Within r2SCAN + SOC + Boltzmann transport with a constant mean free path, orthorhombic Ni3Sb (r²SCAN meta-GGA geometry, axes labelled b, c, a from longest to shortest) (remark: not checked against measurements) is found to have an orbital magnetoresistance with the field perpendicular to the current (three-axis average, field × mean free path = 100 T nm) of 1.6 %, an orbital magnetoresistance with the field perpendicular to the current (three-axis average, field × mean free path = 1000 T nm) of 38 %, a longitudinal orbital magnetoresistance Δρ/ρ at Bℓ = 100 T nm, averaged over three axes of 0.80 % and a longitudinal orbital magnetoresistance Δρ/ρ at Bℓ = 1000 T nm, averaged over three axes of 16 %.

Within r2SCAN, a P atom occupying an O lattice site in bixbyite indium(III) oxide (Ia-3) (relaxed off-site P configuration, +1 charge state) is found to have a P–In distance (4th nearest In among the neighbors of P and of its original site) of 3.29 Å and a longitudinal spring constant between phosphorus and its 4th nearest indium atom among the neighbors of its relaxed and initial positions of 0.5 eV/Å².